DFT results

CrCs2Cu2Te4 in #12 by HSE12s => net magnetization 0.30 μB/atom
K2NaCrH6 in Fm-3m, (110) surface, 11.4 Å film by AM05 => net magnetization 0.30 μB/atom
Al4CuGdGe2 in #12 by GGA-PBEsol => net magnetization 0.87 μB/atom
Co2Ni(001) in #141, 10.3 Å film by r²SCAN+rVV10 => net magnetization 1.47 μB/atom
Ba2F2FeO2 in #139 by GGA-PBEsol => net magnetization 0.48 μB/atom
B2 CoSc(110), 8.7 Å film by HSE06 (remark: doubtful) => net magnetization 0.29 μB/atom
FeCoAl2, (110) film, about 8 Å thick, with Pt for the outermost Co by GGA-PBEsol => net magnetization 0.22 μB/atom
AlCCrTi(11-20) in #187, 7.3 Å film by r²SCAN (remark: doubtful) => net magnetization 0.31 μB/atom
Co4Sb2Sc(100) in #136, 10.9 Å film by BEEF-vdW => net magnetization 0.85 μB/atom
CuK2S4V(100) in #70, 4.0 Å film by r²SCAN => net magnetization 0.25 μB/atom
MnAg3S4 in I-42m by TASK => net magnetization 0.25 μB/atom
CoCu3Ni(110) in #107, 7.0 Å film by r²SCAN => net magnetization 0.52 μB/atom